Calculated properties

TiAl<sub>3</sub> (titanium trialuminide) [I4/mmm, tetragonal], B diffusing interstitially, highest TS for 3D diffusion, B coordination: 5 Al + 1 Ti, off-lattice host Al by DFT (r2SCAN) → shortest B-Al distance 2.01 Å, shortest B-Ti distance 2.05 Å, distance of B from the nearest ideal Al site (a vacated one) 1.01 Å, length of B's hop 3.40 Å
Al (aluminum) [Fm-3m, cubic], interstitial B paired with Cu substituting for Al, supercell of 108 sites, pair distance 4.41 Å, 1 shared host neighbour, B with 6 neighbouring Al by DFT (r2SCAN) → shortest B-Al distance 2.12 Å